{"formula": "SrBiO2Cl", "sg": "Cmcm", "xc": "r2SCAN+rVV10", "modulus of elasticity in shear [GPa]": 23, "tensile modulus [GPa]": 59}
{"formula": "Ge₃ScTe₆", "sg": "P2₁/m", "xc": "r2SCAN+rVV10", "modulus of elasticity in shear [GPa]": 14, "tensile modulus [GPa]": 36}
{"formula": "BaO₆Pt₂", "sg": "P3̄1m", "xc": "DFT-r2SCAN", "modulus of elasticity in shear [GPa]": 34, "tensile modulus [GPa]": 91}
{"formula": "SrNb5Se8", "sg": "C2/m", "xc": "DFT-r2SCAN", "modulus of elasticity in shear [GPa]": 46, "tensile modulus [GPa]": 116}
{"formula": "La₃OZn", "sg": "Imma", "xc": "DFT-r2SCAN", "modulus of elasticity in shear [GPa]": 24, "tensile modulus [GPa]": 65}
{"formula": "C₂RuU₂", "sg": "I4/mmm", "xc": "DFT-r2SCAN", "modulus of elasticity in shear [GPa]": 51, "tensile modulus [GPa]": 140}
{"formula": "Ag2MgSiSeS3", "sg": "Cm", "xc": "DFT-r2SCAN", "modulus of elasticity in shear [GPa]": 17, "tensile modulus [GPa]": 47}
{"formula": "HfO₄V", "sg": "C2/m", "xc": "DFT-r2SCAN", "modulus of elasticity in shear [GPa]": 53, "tensile modulus [GPa]": 142}
{"formula": "O₇Sr₃Zr₂", "sg": "I4/mmm", "xc": "DFT-r2SCAN", "modulus of elasticity in shear [GPa]": 80, "tensile modulus [GPa]": 202}
{"formula": "ordered In₀.₅Ga₀.₅N", "sg": "I4̄2d", "xc": "DFT-r2SCAN", "modulus of elasticity in shear [GPa]": 79, "tensile modulus [GPa]": 204}
{"formula": "orthorhombic palladium diselenide", "xc": "r2SCAN+rVV10", "modulus of elasticity in shear [GPa]": 22, "tensile modulus [GPa]": 57}
{"formula": "C₃Hf₄", "sg": "C2/m", "xc": "DFT-r2SCAN", "modulus of elasticity in shear [GPa]": 132, "tensile modulus [GPa]": 324}
{"formula": "HfSi (hafnium monosilicide)", "sg": "Cmcm", "xc": "DFT-r2SCAN", "modulus of elasticity in shear [GPa]": 102, "tensile modulus [GPa]": 254}
{"formula": "Mg₃Mo₂O₇", "sg": "Cc", "xc": "r2SCAN+U", "modulus of elasticity in shear [GPa]": 74, "tensile modulus [GPa]": 195}
{"formula": "B₆Cd₄O₁₃", "sg": "I4̄3m", "xc": "r2SCAN+rVV10", "modulus of elasticity in shear [GPa]": 69, "tensile modulus [GPa]": 184}
{"formula": "LiCaZn", "sg": "C2/m", "xc": "DFT-r2SCAN", "modulus of elasticity in shear [GPa]": 11, "tensile modulus [GPa]": 30}
{"formula": "La₅Sn₃", "sg": "P6₃/mcm", "xc": "r2SCAN+rVV10", "modulus of elasticity in shear [GPa]": 27, "tensile modulus [GPa]": 70}
{"formula": "In₈La₂Mg", "sg": "P4/mmm", "xc": "DFT-r2SCAN", "modulus of elasticity in shear [GPa]": 25, "tensile modulus [GPa]": 64}
{"formula": "cubic SrZrO3", "sg": "Pm-3m", "xc": "DFT-r2SCAN", "modulus of elasticity in shear [GPa]": 98, "tensile modulus [GPa]": 245, "measured": "SrZrO3 (perovskite, Pnma): Young's modulus 170 GPa"}
{"formula": "FeIr₃", "sg": "Pm3̄m", "xc": "DFT-r2SCAN", "modulus of elasticity in shear [GPa]": 162, "tensile modulus [GPa]": 414}
{"formula": "Y5As4S", "sg": "Immm", "xc": "DFT-r2SCAN", "modulus of elasticity in shear [GPa]": 59, "tensile modulus [GPa]": 143}
{"formula": "N₂SiTi₄", "sg": "Cmcm", "xc": "DFT-PBEsol", "modulus of elasticity in shear [GPa]": 117, "tensile modulus [GPa]": 295}
{"formula": "NiTe₂V", "sg": "Pmna", "xc": "r2SCAN+rVV10", "modulus of elasticity in shear [GPa]": 18, "tensile modulus [GPa]": 46}
{"formula": "CsHoTe₂", "sg": "P6₃/mmc", "xc": "r2SCAN+rVV10", "modulus of elasticity in shear [GPa]": 19, "tensile modulus [GPa]": 47}